Co2ScLaGeSi (Imm2, no. 44) was studied in DFT-PBEsol (remark: doubtful: the cell and its end members may not have kept one structure), where its mixing energy relative to La2Co2GeSi and Sc2Co2GeSi in the P4mm structure equals 49.67 meV per atom. A neutral Zn vacancy in Zn4SSe3 (P-43m) (32-atom cell) was studied in DFT (LDA) (remark: doubtful: the moment doesn't fit the electron count, so bands are partly filled on this k-mesh), where its calculated width of the largest electronic gap close to EF equals 1.472 eV and its calculated highest occupied to lowest unoccupied eigenvalue gap equals 0.000 eV.